Simulation summary

Task: estimate the r2SCAN meta-GGA result for Bi$_6$Ti$_3$RuO$_{18}$ [P1].
Answer: magnetic moment 0.07 μB/atom

Q: What does r2SCAN meta-GGA give for Fe$_8$RuS$_8$ [Fm-3m]?
A: The magnetic moment is 0.00 μB/atom.

Task: estimate the r2SCAN+U+rVV10 result for Cs$_3$Ti$_2$Cl$_9$ [P6$_3$/mmc].
Answer: magnetic moment 0.00 μB/atom

Task: estimate the r2SCAN meta-GGA result for SrIrF6 [Fm-3m].
Answer: magnetic moment 0.12 μB/atom

Task: estimate the r2SCAN+U+rVV10 result for NaNi4(CO3)3(OH)3·3H2O [P63].
Answer: magnetic moment 0.00 μB/atom

Task: estimate the r2SCAN meta-GGA result for V$_4$WRu$_5$ [P4/mmm].
Answer: magnetic moment 0.24 μB/atom

Task: estimate the r2SCAN meta-GGA result for Cs$_2$SrZn$_3$F$_{12}$ [R-3m].
Answer: magnetic moment 0.11 μB/atom

Q: What does r2SCAN meta-GGA give for Y$_6$Ga$_2$Al [P-62m]?
A: The magnetic moment is 0.38 μB/atom.